With RPBE on rescaled r2SCAN geometries, we obtain for an unsupported nanowire of diameter 2.12 nm with its axis along [2-1-10], made of hexagonal osmium [P63/mmc] (69 atoms per period) (remark: not checked against measurements) an excess energy over the bulk crystal (0 K) of 0.541 eV/atom and an excess energy per nominal surface area (0 K) of 3.22 J/m². Calculations on a Ga atom (bonded to 4 O at 1.82 to 1.88 Å) (the higher in coupling of 2 such) in low-density amorphous structure of InGaZnO4 at 5.24 grams per cubic centimetre (non-defective cell, melt-quench realization 7) with LAK on r2SCAN geometries (remark: such values missed their lab check; a learned potential made the glass) yield a quadrupole coupling C_Q of ⁷¹Ga of 16.2 MHz. Calculations on C6H13NO4 in an aqueous medium (singlet, protonated at alcohol O ×2 and amine N; ligand, in any protonation state: bicinate) with ωB97M-V/SMD//B3LYP-D4 with no outer waters yield an intrinsic atomic orbital charge on the most negative donor atom of -0.73 e and an intrinsic atomic orbital charge on the most positive H of 0.415 e. Calculations on one F atom captured by the Si monovacancy in cubic ruthenium monosilicide [Pm-3m] (fluorine with 8 Ru and 6 Si in its coordination shell) with PBEsol on rescaled r2SCAN geometries (remark: not checked against measurements) yield a binding energy of interstitial F to the vacancy (positive if they attract, without zero-point energy) of 3.11 eV and a binding energy of interstitial F to the vacancy (positive if they attract, with zero-point energy from r2SCAN) of 3.15 eV. Calculations on a C atom (bonded to 3 H and C; 2.9 Å above the adsorbate-free surface's top heavy atom) of intact adsorbed AlEt3 on Mo(110), with half a layer of O in threefold hollows (2×1) (coverage 0.89 per nm²) with r2SCAN on r2SCAN+rVV10 geometries (remark: at best metastable, as a reacted form is lower) yield a Bader charge of C (ground state) of -0.01 e, a Bader charge of C (with the core hole, counting its charge) of -1.09 e and an adsorbate's gain of Bader electrons with the core hole (which overstates the charge transfer) of 0.33. With r2SCAN+rVV10, we obtain for layered hexagonal (held flat) GaN with Zn on 2.08% of the cation sites and O on 2.08% of the anion sites (stress-free, one quasi-random Ga47ZnN47O cell) an effective coordination number of O of 3.1 and a mean bond length of O of 1.937 Å. With DLPNO-CCSD(T)/CBS//B3LYP-D4 plus ωB97M-V/SMD solvation with no outer waters, we obtain for the substitution of C2H7NO for H2O in aqueous [Sn(H2O)5]²⁺ to form [Sn(C2H8NO)(OH)(H2O)3]²⁺ (ligand, in any protonation state: ethanolamine) (remark: the same calculation in ωB97M-V/SMD missed its lab check; the method's mean absolute error on like measurements is 9.5 log units) a log10 of the binding constant at 25 °C of 8.6. Calculations on the vanadium substitutional V_Zr in free-standing ML 1T-ZrS2 with dielectric-dependent range-separated hybrid r2SCAN (remark: such values missed their lab check) yield a transition level above valence band (+2/0) of 0.53 eV, a transition level below conduction band (+2/0) of 2.32 eV and a transition level relative to the vacuum level (+2/0) of -6.97 eV.